Computed values

Within r2SCAN+rVV10, KSrPuCl6 [P-31c] is found to have a formation energy of -2.55 eV per atom.